Simulation summary

crystal	space group	system	theory	remark	γ_surf [J m-2]
PtPd₅ (010)	C2/m	16.5 Å thin film	optB86b-vdW	doubtful: it includes the strain energy of another functional's geometry	2.0
BaPd4Ge4	I4/m	(100) surface, 8.6 Å film	DFT-r2SCAN	-	0.7
NiCu₂Si (100)	I-4m2	9.0 Å thin film	DFT (LDA)	doubtful: it includes the strain energy of another functional's geometry	1.9
KClF2	R-3m	(11-20) surface, 13.0 Å film	r2SCAN+D3(BJ)-ATM	-	0.2
CoCuSn₆ (10-10)	R-3	7.0 Å thin film	DFT-PBEsol	-	0.4
Rh2O3(II)-type Ga₂O₃ (100)	-	7.4 Å thin film	MACE-MPA-0 (machine-learned potential)	-	1.1
AgNiS₂ (11-20)	P6₃/mmc	6.6 Å thin film	DFT-PBEsol	-	0.6
V₈W (101)	I4/mmm	11.3 Å thin film	DFT-PBEsol	-	2.9
MnAu3	P63/mmc	(0001) surface, 7.0 Å film	SevenNet-l3i5 (machine-learned potential)	not the ground state	0.6
AuAg₈ (110)	I4/mmm	6.1 Å thin film	DFT-HSE06	doubtful: it includes the strain energy of another functional's geometry	0.9
ordered In₀.₅Ga₀.₅Te (101)	I4/mcm	7.8 Å thin film	SevenNet-0 (machine-learned potential)	-	0.3
MgNiP	P4/nmm	(100) surface, 11.3 Å film	DFT-r2SCAN	-	1.2
NiAgCu₂ (11-20)	R3m	5.3 Å thin film	DFT-HSE06	doubtful: it includes the strain energy of another functional's geometry	1.1
SrMg₂AuGa (100)	I4mm	4.4 Å thin film	HSEsol	doubtful: it includes the strain energy of another functional's geometry	0.9
BaCuBSe₃ (001)	C2/m	14.1 Å thin film	PET-OMat-S (machine-learned potential)	-	0.1
AgAlSe₂ (11-20)	R-3m	7.4 Å thin film	MACE-MPA-0 (machine-learned potential)	-	0.1
Cs₂NaMnH₆ (11-20)	P-3m1	9.3 Å thin film	r2SCAN+rVV10	-	0.3
BaCrO4	Pnma	(100) surface, 9.0 Å film	DFT-PBEsol	-	0.5
NbO₂ (001)	P2₁/c	10.1 Å thin film	vdW-DF-cx	doubtful: it includes the strain energy of another functional's geometry	1.2
NaCuBrI (11-20)	P3m1	4.3 Å thin film	BEEF-vdW	doubtful: it includes the strain energy of another functional's geometry	0.1
ZrNb₂N (100)	P4/nmm	6.6 Å thin film	DFT (LDA)	doubtful: it includes the strain energy of another functional's geometry	2.8
Fe₃Ir (100)	Pmmn	6.0 Å thin film	PET-OMat-S (machine-learned potential)	-	2.3
ZrTi₂Nb₆ (110)	C2/m	8.3 Å thin film	DFT-r2SCAN	-	2.3
Sr₂TeBr₂ (11-20)	P-3m1	9.5 Å thin film	r2SCAN+rVV10	doubtful: it includes the strain energy of another functional's geometry	0.5